First-principles data

Crystal, System, Method, Remark, log₁₀ of the uptake-rate ratio of TiN(100) to SiO2 at 150 °C
bare TiN(100) versus amorphous SiO2 with 4.1 OH per nm², "initial uptake of tricarbonyl(trimethylenemethane)ruthenium after the inhibitor butanethiol (100 Pa; a full layer wherever it stays), precursor at 10 Pa", transition-state theory on optB88-vdW//r2SCAN+rVV10 (no better than guessing on published processes), "r2SCAN+rVV10 missed its lab check on sticking probabilities; first steps on ideal surfaces, not a film's selectivity; one patch of a glass that a learned potential made; the reference surface relaxed to a lower form; the slab has a lower form; this approach missed its lab check on selectivity; uptake on TiN(100) may be too low", -58.0